Simulation summary

Si (space group No. 227), O_Si at a 60-degree perfect dislocation, Burgers vector 1/2⟨110⟩, line along ⟨110⟩, glide plane (111), core structure: glide set, with a 5/7 ring and its core atoms paired along the line, one defect per 15.4 Å of line
functional: r2SCAN
remark: this method missed its lab check
binding energy to the dislocation (positive if they attract, Fermi level 0.21 eV above the valence band): 2.96 eV
binding energy to the dislocation (positive if they attract, Fermi level 0.34 eV above the valence band): 2.96 eV

bare θ-TaN(0001), ending in Ta, ordered monolayer of the thiol C4H10S (R-SH → RS* + ½ H2, R = butyl), Γ = 4.48 molecules nm⁻², 1/cell
functional: r2SCAN+rVV10 on rev-vdW-DF2 geometries
remark: this kind of calculation missed its lab check; such changes were mostly too negative
change in work function on coating: -2.09 eV

Si–C bond cleavage in the SiC or SiCO cluster model SiF₃-CH₂CH₂SiH₃ by F⁻ in aqueous solution, 3 additional explicit water molecules, 1 M etchant, associative mechanism
functional: ωB97M-V/SMD//B3LYP-D4
remark: this method missed its lab check
Gibbs energy of the reactant complex relative to the separated reactants (25 °C): 28.9 kJ/mol
Gibbs energy of the first transition state relative to the separated reactants (Si-F forms and Si-O forms, 25 °C): 87.5 kJ/mol
Gibbs energy of the intermediate relative to the separated reactants (adduct, 25 °C): 15.6 kJ/mol
Gibbs energy of the second transition state relative to the separated reactants (Si-C breaks and H transfer, 25 °C): 119.6 kJ/mol
Gibbs energy of the product complex relative to the separated reactants (25 °C): -109.9 kJ/mol

gas-phase protonolysis Nb(N(CH₃)₂)5 + H₂O₂ → Nb(N(CH₃)₂)4(OOH) + HN(CH₃)₂
functional: PW6B95-D3(BJ)//ωB97X-D3(BJ)
remark: the same calculation in ωB97M-V missed its lab check on activation energies; part of the path wasn't followed, so the barrier may be higher
activation enthalpy at 298 K (from separated reactants, singlet path): -22.2 kJ/mol

ordered Hf₀.₅Zr₀.₅O₂ (space group No. 7), nearest-neighbor C_O–Y_Hf pair, polar orthorhombic phase, Hf and Zr in alternate (001) planes, charge 0, spin 1/2, on the O site with 2 Hf and 2 Zr at a mean 2.19 Å, about C1 symmetry, nucleus: Hf with 6 O at 2.07 to 2.24 Å and 1 C at 2.41 Å, 2.41 Å from the atom with the most spin
functional: HSE06
remark: this charge is never the stable one
net spin on the atom (in its Voronoi cell): 0.050 electrons
net s spin on the atom (in its PAW sphere): 0.002 electrons
net p spin on the atom (in its PAW sphere): 0.004 electrons
net d spin on the atom (in its PAW sphere): 0.036 electrons

InGaZnO4 (space group P2/m), W on In's site, Ga and Zn ordered in rows, charge +1, spin 1, on the In site with 6 O at a mean 2.19 Å, about C2h symmetry, nucleus: In with 6 O at 2.14 to 2.24 Å, 3.33 Å from the atom with the most spin, mean of 4 alike
functional: DD-PBE0 on HSE06 geometries
remark: sensitive to the k-mesh
quadrupole coupling eQVzz/h of ¹¹⁵In: 154 MHz
net spin on the atom (in its Voronoi cell): 0.017 electrons

interstitial H near the interface of pseudomorphic Si on Si0.75Ge0.25(001), 6.8 Å on the Si side of interface 1, coordinated by 2 Si at charge +1 and by 1 Si at charge -1
functional: HSE06
remark: one site in one model; a metastable level; this method missed its lab check
transition level above valence band of Si0.75Ge0.25 (0/-1): 0.46 eV
transition level below conduction band of Si0.75Ge0.25 (0/-1): 0.55 eV
transition level above valence band of Si (0/-1): 0.62 eV
transition level below conduction band of Si (0/-1): 0.36 eV

dissociation of adsorbed SiH₃CH₃ into adsorbed SiH₂CH₃ and H on the Br-covered, Si-terminated Mo₃Si(110) surface (7.4 Br nm⁻²), supercell area of 1.35 nm²
functional: optB88-vdW//rev-vdW-DF2
remark: not checked against measurements
reaction energy (each species adsorbed separately): 0.65 eV

amorphous oxide of Ga and Zn in the atomic ratio 1:2, Zn atom (bonded to 5 O; 3.04 Å from the defect) at an O vacancy (charge +2; the missing O was bonded to 2 Ga and 1 Zn; nearest metals Zn at 2.8 Å, Ga at 2.9 Å, Ga at 3.0 Å, Zn at 3.0 Å and Ga at 3.3 Å)
functional: LAK on r2SCAN geometries
remark: such values missed their lab check; a learned potential made the glass; includes a lasting rearrangement of the glass; the sign means little, as η is near 1
quadrupole coupling C_Q of ⁶⁷Zn: 16.4 MHz

amorphous oxide with a metal composition of In:Ga:Zn = 2:1:3, O atom (bonded to 2 In, 1 Ga and 1 Zn at 1.84 to 2.39 Å), pristine, quenched model 7
functional: LAK on r2SCAN geometries
remark: such values missed their lab check; a learned potential made the glass
quadrupole coupling C_Q of ¹⁷O: -3.68 MHz

reaction N₂O* → N₂* + O* on Ir(111) precovered with 1.9 hfac per nm², 1.61 nm² cell, hfac: hexafluoroacetylacetonate
functional: RPBE//rev-vdW-DF2
remark: the top lies below the separated reactants or products
reverse activation barrier from the separately adsorbed products: 2.14 eV
energy of the transition state relative to the gas-phase reactant: 0.62 eV

amorphous oxide of In and Ga in the atomic ratio 1:2, O atom (neighbours Ga at 1.78 Å (which has 4 O), Ga at 1.84 Å (4 O), In at 2.25 Å (6 O); 3.31 Å from the defect) at an O vacancy holding one H (charge -1; as H on metal; the missing O was bonded to 3 Ga; nearest metals Ga at 2.0 Å, Ga at 2.0 Å, Ga at 2.6 Å, In at 3.2 Å and Ga at 3.3 Å)
functional: r2SCAN ΔSCF
remark: not checked against measurements; a learned potential made the glass; metals trap two of the electrons, and in HSE06 such forms are almost never as stable as charge +1; without the cell's charged background, about 0.2 eV higher per unit of positive charge
core-level O 1s binding-energy shift (relative to its element's mean in the defect-free film): 0.24 eV

the gas-phase dissociative ionization e⁻ + SbH2(NEt2) → SbH2⁺ + NEt2 + 2 e⁻
functional: CCSD(T)//ωB97X-D3(BJ)
remark: not checked against measurements
thermochemical threshold energy at 0 K: 10.63 eV

Rh(111) (clean), band of the symmetric Mo-O stretch of O bonded to Mo and Rh (one mode per cell) at the reacting site after the step MoO2Cl2 → MoO2Cl* + Cl*, 1.0 nm² surface cell
functional: r2SCAN+rVV10
remark: the product may have lower forms
mean length of the stretching bonds: 1.761 Å
Cartesian force constant between the bond's two atoms (along the bond): 31.4 eV/Å²

the reaction AlCpI2* → AlI2* + (Cp)* on Al/Rh-terminated RhAl(110)
functional: harmonic transition-state theory on optB88-vdW//rev-vdW-DF2
remark: the same calculation in rev-vdW-DF2 missed its lab check on barriers; a pose with a barely broken bond is lower; the barrier may be far too high, as the path may not begin at the reactant's lowest pose; only an estimate, as no saddle converged
log10 of the backward rate constant in s⁻¹ (300 °C, per site at unit coverages): 8.5

α-cristobalite SiO₂(101) surface with 4.9 single silanol groups/nm², reaction O-AlBr2* + H2O → O-AlBr(OH)* + HBr (co-reactant's ligand exchange; following O-H* + AlBr3 → O-AlBr2* + HBr; the grafted Al is bonded to one O and one OH of the surface), cell area 1.63 nm²
functional: r2SCAN+rVV10
zero-point correction to the reaction energy (from the separated reactants to the separated products): -0.06 eV

HfO2 (space group Pca21), F on O's site next to Sc on Hf's site, in its lowest form at each charge
functional: r2SCAN
remark: not checked against measurements
lowest principal value of the elastic dipole (positive if it expands the crystal) (charge 0): -1.9 eV
middle principal value of the elastic dipole (positive if it expands the crystal) (charge 0): 1.0 eV
highest principal value of the elastic dipole (positive if it expands the crystal) (charge 0): 2.5 eV

SnH₃(CH₃) + AlH₃ → SnH₄ + AlH₂(CH₃) ligand-exchange transition state in the gas phase, along the singlet reaction coordinate
functional: ωB97X-D3(BJ)
magnitude of the imaginary frequency: 277 cm-1
Sn-Al distance (additional bond between the two reactants): 2.84 Å
Sn-Al Mayer bond order (additional bond between the two reactants): 0.27
total Hirshfeld charge on the first reactant's atoms: 0.14 e

rocksalt TaC (space group No. 225), nearest-neighbor In_Ta–Va_Ta pair, in the lowest-energy configuration along its migration path
functional: PBEsol
remark: a rival form or path lies close; not checked against measurements
lowest principal value of the elastic dipole (positive if it expands the crystal): 1.1 eV
middle principal value of the elastic dipole (positive if it expands the crystal): 3.7 eV
highest principal value of the elastic dipole (positive if it expands the crystal): 3.7 eV

reactant-complex minimum on the gas-phase potential energy surface for the oxidative addition IrCl₃ + HI → IrHCl₃I, on the triplet surface
functional: PW6B95-D3(BJ)//ωB97X-D3(BJ)
remark: not checked against measurements; strong spin-orbit coupling is left out
enthalpy at 298 K relative to the separated reactants: -74.6 kJ/mol

third transition state of the Si-O bond rupture mechanism in the wet etching of SiO₂ by aqueous HF₂⁻ (cluster model SiF₃-OSiH₃), no further explicit waters, etchant at 1 mol/L, associative path; at this point: Si-O breaks
functional: ωB97M-V/SMD//B3LYP-D4
Si-O Wiberg bond order (bond to the leaving group): 0.03
intrinsic atomic orbital charge on the central Si: 2.09 e
intrinsic atomic orbital charge on the leaving O: -0.90 e

zincblende GaAs, nearest-neighbor Zn_Ga–Va_As pair, charge +1, spin 1/2, about Cs symmetry, nucleus: Zn with 3 As at 2.39 Å, part of the defect, 4.26 Å from the atom with the most spin
functional: r2SCAN on HSE06 geometries
remark: this charge is never the stable one; the isotropic part lacks core polarization
isotropic ⁶⁷Zn hyperfine coupling a: 1.77 MHz
axial ⁶⁷Zn hyperfine coupling b (A∥ = a + 2b): 0.98 MHz

formation of SiH₃* and H* from SiH₄* on the Co/Si-terminated CoSi(100) slab with CO preadsorbed at a surface density of 3.4 nm⁻², supercell area of 1.17 nm²
functional: rev-vdW-DF2
remark: this method missed its lab check on clean surfaces' barriers
reverse activation barrier from the separately adsorbed products: 0.51 eV
energy of the transition state relative to the gas-phase reactant: -1.02 eV

a-GeO₂, reaction Ge-O + CH3OH → Ge-OCH3 + H-O of one molecule with one Ge-O bond, molecule alongside, prior to cleavage of one 1.75 Å bond chosen for its low-lying saddle point, between the attacked Ge (bonded to 4 O) and the leaving O (bonded to 2 Ge, angle at O 113°)
functional: r2SCAN+rVV10
remark: a learned potential made the glass
Bader charge of the attacked Ge: 2.53 e
Bader charge of the leaving O: -1.23 e
Bader charge of the molecule's O: -1.19 e
Bader charge of the transferred H: 0.66 e